Formula, Space group, Functional, Remark, E_f [eV per atom]
Nb2Zn, I4/mcm, BEEF-vdW, -, 0.06
ordered Cd0.75Mg0.25O, Pmmm, r2SCAN+D4, doubtful: it includes the strain energy of another functional's geometry, -1.68
HfTaCSb, P6_3mc, BEEF-vdW, -, -0.54
SrTa2O6, C2/m, vdW-DF2, -, -3.39